First-principles data

DD-RSH-CAM run on diamond (carbon), Mg on a lattice site finished: distance between Mg and its nearest neighbor C in the +1 charge state = 1.86 angstrom, displacement of Mg from the lattice site in charge state +1 = 0.03 angstrom, distance between Mg and its nearest neighbor C in the 0 charge state = 1.84 angstrom, displacement of Mg from the lattice site in charge state 0 = 0.03 angstrom, distance between Mg and its nearest neighbor C in the -1 charge state = 1.82 angstrom, displacement of Mg from the lattice site in charge state -1 = 0.01 angstrom
r2SCAN run on 3C-carborundum (#216), Mg substitutional on C (remark: this charge state isn't settled) finished: distance between Mg and its nearest neighbor C in the +4 charge state = 2.15 angstrom, displacement of Mg from the lattice site in charge state +4 = 1.28 angstrom, distance between Mg and its nearest neighbor C in the +3 charge state = 2.15 angstrom, displacement of Mg from the lattice site in charge state +3 = 1.25 angstrom, distance between Mg and its nearest neighbor C in the +1 charge state = 2.16 angstrom, displacement of Mg from the lattice site in charge state +1 = 1.25 angstrom